{"compound": "Na3Np2VN6", "space_group": "C2/m", "method": "r2SCAN meta-GGA", "net magnetic moment [μB/atom]": 0.33}
{"compound": "ReAc2O6", "space_group": "P2_1/c, #14", "method": "r2SCAN meta-GGA", "net magnetic moment [μB/atom]": 0.00}
{"compound": "Sc6Si2C", "space_group": "Fm-3m, #225", "method": "r2SCAN meta-GGA", "net magnetic moment [μB/atom]": 0.19}
{"compound": "Zn5Ti4Sc", "space_group": "P4/mmm, #123", "method": "r2SCAN meta-GGA", "net magnetic moment [μB/atom]": 0.00}
{"compound": "EuBF4Cl", "space_group": "Pmn2_1, #31", "method": "r2SCAN meta-GGA", "net magnetic moment [μB/atom]": 1.00}
{"compound": "Al2Ir2CoCrZr2", "space_group": "P-4m2, #115", "method": "r2SCAN meta-GGA", "net magnetic moment [μB/atom]": 0.16}
{"compound": "IrSrBa3O6", "space_group": "R-3c, #167", "method": "r2SCAN meta-GGA", "net magnetic moment [μB/atom]": 0.09}
{"compound": "PtLaBa2O6", "space_group": "Fm-3m, #225", "method": "r2SCAN meta-GGA", "net magnetic moment [μB/atom]": 0.10}
{"compound": "MoAgKCl6", "space_group": "P-31c, #163", "method": "r2SCAN+U+rVV10", "net magnetic moment [μB/atom]": 0.22}
{"compound": "Rh2MgK2O6", "space_group": "R-3, #148", "method": "r2SCAN meta-GGA", "net magnetic moment [μB/atom]": 0.18}
{"compound": "La2CoCuAg", "space_group": "P21/m", "method": "r2SCAN meta-GGA", "net magnetic moment [μB/atom]": 0.00}
{"compound": "Cu5TiSc4", "space_group": "P4/mmm, #123", "method": "r2SCAN meta-GGA", "net magnetic moment [μB/atom]": 0.12}
{"compound": "Ni5Fe2", "space_group": "C2/c, #15", "method": "r2SCAN meta-GGA", "net magnetic moment [μB/atom]": 1.37}
{"compound": "IrNaRbBr6", "space_group": "P312, #149", "method": "r2SCAN+rVV10", "net magnetic moment [μB/atom]": 0.00}
{"compound": "AmPdSr2O6", "space_group": "P2_1/c, #14", "method": "r2SCAN meta-GGA", "net magnetic moment [μB/atom]": 0.50}
{"compound": "ZnPd2Mn", "space_group": "P4/mmm, #123", "method": "r2SCAN meta-GGA", "net magnetic moment [μB/atom]": 1.19}
{"compound": "Mn2LaSr2O7", "space_group": "I4mm, #107", "method": "r2SCAN+U", "net magnetic moment [μB/atom]": 0.58}
{"compound": "CoMnTi4", "space_group": "P4/mmm, #123", "method": "r2SCAN meta-GGA", "net magnetic moment [μB/atom]": 0.65}
{"compound": "Cu6MnTaTe8", "space_group": "P-4m2", "method": "r2SCAN+rVV10", "net magnetic moment [μB/atom]": 0.00}
{"compound": "OsSe2Cl12", "space_group": "Fdd2, #43", "method": "r2SCAN+rVV10", "net magnetic moment [μB/atom]": 0.00}
{"compound": "Zn3FeZr2", "space_group": "R-3m, #166", "method": "r2SCAN meta-GGA", "net magnetic moment [μB/atom]": 0.09}
{"compound": "Pu2Tl2TeSe6", "space_group": "C2/m, #12", "method": "r2SCAN+rVV10", "net magnetic moment [μB/atom]": 0.91}
{"compound": "CuC5O2N2H3Br", "space_group": "Pmc2_1, #26", "method": "r2SCAN+rVV10", "net magnetic moment [μB/atom]": 0.07}
{"compound": "Pt5NiMg4", "space_group": "P4/mmm, #123", "method": "r2SCAN meta-GGA", "net magnetic moment [μB/atom]": 0.13}
{"compound": "Pt3CoCa2Si4", "space_group": "P-4m2, #115", "method": "r2SCAN meta-GGA", "net magnetic moment [μB/atom]": 0.00}
{"compound": "Cu2NiY6", "space_group": "Immm, #71", "method": "r2SCAN meta-GGA", "net magnetic moment [μB/atom]": 0.05}
{"compound": "KEuSO4F", "space_group": "P-1, #2", "method": "r2SCAN meta-GGA", "net magnetic moment [μB/atom]": 0.88}
{"compound": "SnNpNa2S4", "space_group": "P2/m, #10", "method": "r2SCAN meta-GGA", "net magnetic moment [μB/atom]": 0.00}
{"compound": "CuSO4·H2O", "space_group": "P-1, #2", "method": "r2SCAN meta-GGA", "net magnetic moment [μB/atom]": 0.00}
{"compound": "KMn6(P3O10)(P2O7)2", "space_group": "P21/m", "method": "r2SCAN+U", "net magnetic moment [μB/atom]": 0.00}
{"compound": "CaFe2O4", "space_group": "Pmmn", "method": "r2SCAN+U", "net magnetic moment [μB/atom]": 0.00}
{"compound": "Zr2AmEuO7", "space_group": "Imma, #74", "method": "r2SCAN meta-GGA", "net magnetic moment [μB/atom]": 1.09}